formula & space group & case & functional & remark & result \\
\hline
CaB2N4H16 & C2/m & cadmium atom occupying a boron lattice site (CdB), 1 out of 6 & LDA & - & net magnetic moment of the simulation cell (spin only) 1 μB; maximum site-projected spin moment 0.159 μB \\
NiZnGeO4 & Cmcm & fluorine atom occupying an oxygen lattice site (FO) (2-fold site), 1 out of 16 & r2SCAN+rVV10 & not the ground state; doubtful: the moment doesn't fit the electron count, so bands are partly filled on this k-mesh & net magnetic moment of the simulation cell (spin only) 7.468 μB; maximum site-projected spin moment 1.676 μB \\
stannite-type Cu2CdSiTe4 & - & antimony atom occupying a cadmium lattice site (SbCd), 1 out of 4 & LDA & doubtful & net magnetic moment of the simulation cell (spin only) 0.160 μB; maximum site-projected spin moment 0.084 μB \\
La2STe2 & Cmc2_1 & bismuth atom occupying a tellurium lattice site (BiTe) (10-fold site), 1 out of 12 & r2SCAN+D3(BJ)-ATM & - & net magnetic moment of the simulation cell (spin only) 1 μB; maximum site-projected spin moment 0.427 μB \\
zero-dimensional perovskite Cs4PbBr6 & R-3c & In substituting for Pb, 1 in 4 & GGA-PBEsol & - & net magnetic moment of the simulation cell (spin only) 1 μB; maximum site-projected spin moment 0.348 μB \\
CuSO3 & C2/m & neutral native copper interstitial (Cu_i), periodic cell with 30 atoms & rVV10 & doubtful & net magnetic moment of the simulation cell (spin only) 0.002 μB; maximum site-projected spin moment 0.422 μB \\
Ca2GeS4 & P2_1 & arsenic atom occupying a sulfur lattice site (AsS) (site 3 of 4), 1 out of 16 & rev-vdW-DF2 & - & net magnetic moment of the simulation cell (spin only) 0.999 μB; maximum site-projected spin moment 0.334 μB \\
K2BC3N3 & Fdd2 & germanium atom occupying a nitrogen lattice site (GeN) (5-fold site), 1 out of 12 & r²SCAN & - & net magnetic moment of the simulation cell (spin only) 1 μB; maximum site-projected spin moment 0.095 μB \\
CaMn2As2 & P-3m1 & Bi substituting for As, 1 in 12 & r2SCAN+rVV10 & - & net magnetic moment of the simulation cell (spin only) 0.000 μB; maximum site-projected spin moment 4.236 μB \\
CrPS3Te & - & zinc atom occupying a chromium lattice site (ZnCr) in a sheet, 1 out of 6 & MGGAC & - & net magnetic moment of the simulation cell (spin only) 14 μB; maximum site-projected spin moment 3.007 μB \\
La3Fe5O12 & Ia-3d & calcium atom occupying a lanthanum lattice site (CaLa), 1 out of 12 & r2SCAN+rVV10 & - & net magnetic moment of the simulation cell (spin only) 99 μB; maximum site-projected spin moment 4.117 μB \\
NaMnCl3 & R-3 & neutral vacancy on the sodium sublattice (VNa), periodic cell with 30 atoms & AM05 & - & net magnetic moment of the simulation cell (spin only) 29 μB; maximum site-projected spin moment 4.497 μB \\
MgTiSiO5 & P1 & Cu substituting for Mg (site 2 of 2), 1 in 4 & PBEsol+SOC & - & net magnetic moment of the simulation cell (spin only) 0.999 μB; maximum site-projected spin moment 0.599 μB; largest single-atom μ_orb (magnitude) 0.113 μB \\
Mg2FeO4 & I41/amd & Co substituting for Mg, 1 in 8 & HSE & doubtful & net magnetic moment of the simulation cell (spin only) 17 μB; maximum site-projected spin moment 3.981 μB \\
Cd3O2S & Cc & arsenic atom occupying a sulfur lattice site (AsS), 1 out of 6 & LDA & - & net magnetic moment of the simulation cell (spin only) 0.936 μB; maximum site-projected spin moment 0.410 μB \\
Ga7PAs6 & Cm & neutral vacancy on the gallium sublattice (VGa) (site 6 of 7), periodic cell with 42 atoms & SOGGA & doubtful & net magnetic moment of the simulation cell (spin only) 0.496 μB; maximum site-projected spin moment 0.051 μB \\
KLaGeSe4 & P2_1 & neutral germanium-on-selenium antisite (GeSe) (site 1 of 4), periodic cell with 28 atoms & PBEsol+SOC & - & net magnetic moment of the simulation cell (spin only) 1.993 μB; maximum site-projected spin moment 0.517 μB; largest single-atom μ_orb (magnitude) 0.009 μB \\
Ca4NiO6 & R-3c & selenium atom occupying an oxygen lattice site (SeO), 1 out of 24 & r²SCAN & - & net magnetic moment of the simulation cell (spin only) 2 μB \\
Sn2Mo2S5Se3 & Cm & phosphorus atom occupying a sulfur lattice site (PS) (next to 3 Sn), 1 out of 15 & rVV10 & doubtful & net magnetic moment of the simulation cell (spin only) 0.160 μB; maximum site-projected spin moment 0.038 μB \\
In5Ga3Se7S & P1 & cadmium atom occupying a gallium lattice site (CdGa) (site 2 of 3), 1 out of 6 & HSE06+D3(BJ) & doubtful & net magnetic moment of the simulation cell (spin only) 0.500 μB; maximum site-projected spin moment 0.069 μB \\
MgHOF & Pnma & nitrogen atom occupying an oxygen lattice site (NO), 1 out of 8 & r²SCAN & - & net magnetic moment of the simulation cell (spin only) 1 μB; maximum site-projected spin moment 0.593 μB \\
HgMnF6 & R-3 & neutral hydrogen interstitial (H_i), periodic cell with 32 atoms & LDA & - & net magnetic moment of the simulation cell (spin only) 13 μB; maximum site-projected spin moment 3.772 μB \\
Sr3ScRhO6 & R-3c & Na substituting for Sr, 1 in 12 & GGA-PBEsol & doubtful: the moment doesn't fit the electron count, so bands are partly filled on this k-mesh & net magnetic moment of the simulation cell (spin only) 0.867 μB; maximum site-projected spin moment 0.125 μB \\
CuGaSi2O6 & R3 & neutral copper-on-silicon antisite (CuSi) (site 1 of 2), periodic cell with 40 atoms & GGA-PBEsol & - & net magnetic moment of the simulation cell (spin only) 3 μB; maximum site-projected spin moment 0.623 μB \\